{"formula": "low-density non-crystalline InGaZnO4 (mass density 5.24 g/cm³)", "case": "In atom (neighbours O at 2.05, 2.07 and 2.14 Å; nearest metal Zn at 3.25 Å; 3.18 Å from the defect) with the most spin in its sphere at an O vacancy holding one H (charge 0; as H on metal; the missing O was bonded to 2 Ga and 2 Zn; nearest metals Ga at 1.7 Å, Zn at 2.5 Å, Ga at 2.9 Å, In at 3.3 Å and Zn at 3.5 Å)", "xc": "HSE06 on r²SCAN geometries", "remark": "a learned potential made the glass; this form is never the stable one in HSE06", "integrated s spin density within the atom's PAW sphere [electrons]": 0.206, "α minus β p-electron population in the atom's PAW sphere [electrons]": 0.102, "on-site d spin population (PAW sphere) [electrons]": 0.002}
{"formula": "N dopant at the O site of amorphous In-Ga-O with cation ratio In:Ga = 1:2", "case": "at the oxygen site whose three bonds to gallium measured 1.87, 1.88 and 2.04 Å before defect formation", "xc": "DFT-r2SCAN", "remark": "a learned potential made the glass; not checked against measurements, and a related check on crystals missed; one site in one model", "reaction energy ΔE for V_O (charge 0) + ½N2 → filled site (charge -1) with E_F at the conduction band minimum (negative if favourable) [eV]": -0.76, "reaction energy ΔE for V_O (charge +2) + ½N2 → filled site (charge -1) with E_F at the conduction band minimum (negative if favourable) [eV]": -0.14}